Calculated properties

[non-spin-polarized r²SCAN+rVV10//rev-vdW-DF2] the reaction HCO* → CO* + H* on CoAl(110) (remark: the same calculation in rev-vdW-DF2 missed its lab check; these minima needn't be the lowest): forward activation energy from the local minimum immediately preceding the transition state = 0.781 eV, reverse barrier height measured from the first local minimum past the saddle point = 1.647 eV
[non-spin-polarized r²SCAN+rVV10//rev-vdW-DF2 in VASP] the reaction C2H5* → CH3* + CH2* on C54-TiSi2(111) (remark: the same calculation in rev-vdW-DF2 missed its lab check; these minima needn't be the lowest): forward activation energy from the local minimum immediately preceding the transition state = 2.009 eV, reverse barrier height measured from the first local minimum past the saddle point = 1.757 eV
[non-spin-polarized r²SCAN+rVV10//rev-vdW-DF2 in VASP] elementary step CH2CHCH2* + O* → CH2CCH2* + OH* on Cu(111) (remark: the same calculation in rev-vdW-DF2 missed its lab check; these minima needn't be the lowest): forward activation energy from the local minimum immediately preceding the transition state = 1.209 eV, reverse barrier height measured from the first local minimum past the saddle point = 0.590 eV
[non-spin-polarized r²SCAN+rVV10//rev-vdW-DF2 in VASP] dissociation of adsorbed SiHF3 into adsorbed SiHF2 and F on Mo(111) (remark: the same calculation in rev-vdW-DF2 missed its lab check; these minima needn't be the lowest): forward activation energy from the local minimum immediately preceding the transition state = 0.099 eV, reverse barrier height measured from the first local minimum past the saddle point = 1.374 eV
[non-spin-polarized r²SCAN+rVV10//rev-vdW-DF2 in VASP] the reaction CH3CHC* → CH2CHC* + H* on Al3Ta(110) (remark: the same calculation in rev-vdW-DF2 missed its lab check; these minima needn't be the lowest): forward activation energy from the local minimum immediately preceding the transition state = 1.440 eV, reverse barrier height measured from the first local minimum past the saddle point = 0.282 eV
[non-spin-polarized r²SCAN+rVV10//rev-vdW-DF2 in VASP] reaction cyclo[C(CC)CCCHCHCH]* → cyclo[C(C)CCCHCHCH]* + C* on Ru(10-15) (remark: the same calculation in rev-vdW-DF2 missed its lab check; these minima needn't be the lowest): forward activation energy from the local minimum immediately preceding the transition state = 1.511 eV, reverse barrier height measured from the first local minimum past the saddle point = 0.705 eV
[non-spin-polarized r²SCAN+rVV10//rev-vdW-DF2] reaction Al(CH3CH(CH2)CH3)Cl* → Al(CH3CH(CH2)CH3)* + Cl* on Al3Sc(111) (remark: the same calculation in rev-vdW-DF2 missed its lab check; these minima needn't be the lowest): forward activation energy from the local minimum immediately preceding the transition state = 0.172 eV, reverse barrier height measured from the first local minimum past the saddle point = 0.027 eV
[non-spin-polarized r²SCAN+rVV10//rev-vdW-DF2] elementary step CH3NC(CH3)NC* + O* → CH2NC(CH3)NC* + OH* on Rh(111) (remark: the same calculation in rev-vdW-DF2 missed its lab check; these minima needn't be the lowest): forward activation energy from the local minimum immediately preceding the transition state = 1.318 eV, reverse barrier height measured from the first local minimum past the saddle point = 1.277 eV
[non-spin-polarized r²SCAN+rVV10//rev-vdW-DF2] the reaction HCN* → CN* + H* on tetragonal WSi2(112) (remark: the same calculation in rev-vdW-DF2 missed its lab check; these minima needn't be the lowest): forward activation energy from the local minimum immediately preceding the transition state = 0.795 eV, reverse barrier height measured from the first local minimum past the saddle point = 1.218 eV
[non-spin-polarized r²SCAN+rVV10//rev-vdW-DF2 in VASP] the reaction MoO(OH)Br2* → MoO2Br2* + H* on β-Mo2N(001) (remark: the same calculation in rev-vdW-DF2 missed its lab check; these minima needn't be the lowest): forward activation energy from the local minimum immediately preceding the transition state = 0.941 eV, reverse barrier height measured from the first local minimum past the saddle point = 0.729 eV
[non-spin-polarized r²SCAN+rVV10//rev-vdW-DF2] the reaction SiCl2F* → SiCl2* + F* on NiSi2(111) (remark: the same calculation in rev-vdW-DF2 missed its lab check; these minima needn't be the lowest): forward activation energy from the local minimum immediately preceding the transition state = 0.481 eV, reverse barrier height measured from the first local minimum past the saddle point = 0.686 eV
[non-spin-polarized r²SCAN+rVV10//rev-vdW-DF2 in VASP] reaction cyclo[CCHCHCHCH]* → CHCHCHCHC* on IrAl(110) (remark: the same calculation in rev-vdW-DF2 missed its lab check; these minima needn't be the lowest): forward activation energy from the local minimum immediately preceding the transition state = 0.764 eV, reverse barrier height measured from the first local minimum past the saddle point = 0.134 eV
[non-spin-polarized r²SCAN+rVV10//rev-vdW-DF2 in VASP] C2H5_ad → CH3_ad + CH2_ad step on the TiN(100) slab (remark: the same calculation in rev-vdW-DF2 missed its lab check; these minima needn't be the lowest): forward activation energy from the local minimum immediately preceding the transition state = 1.482 eV, reverse barrier height measured from the first local minimum past the saddle point = 0.793 eV
[non-spin-polarized r²SCAN+rVV10//rev-vdW-DF2] the reaction BH2* → BH* + H* on Ir(111) (remark: the same calculation in rev-vdW-DF2 missed its lab check; these minima needn't be the lowest): forward activation energy from the local minimum immediately preceding the transition state = 0.031 eV, reverse barrier height measured from the first local minimum past the saddle point = 0.437 eV
[non-spin-polarized r²SCAN+rVV10//rev-vdW-DF2 in VASP] reaction TaNF3* → TaNF2* + F* on ε-TaN(10-11) (remark: the same calculation in rev-vdW-DF2 missed its lab check; these minima needn't be the lowest): forward activation energy from the local minimum immediately preceding the transition state = 0.604 eV, reverse barrier height measured from the first local minimum past the saddle point = 0.383 eV
[non-spin-polarized r²SCAN+rVV10//rev-vdW-DF2 in VASP] reaction SiOCH(CH2N(CH3)2)(CH3)* → dmap* + Si* on NiSi(111), dmap: 1-dimethylamino-2-propoxide (remark: the same calculation in rev-vdW-DF2 missed its lab check; these minima needn't be the lowest): forward activation energy from the local minimum immediately preceding the transition state = 0.021 eV, reverse barrier height measured from the first local minimum past the saddle point = 1.070 eV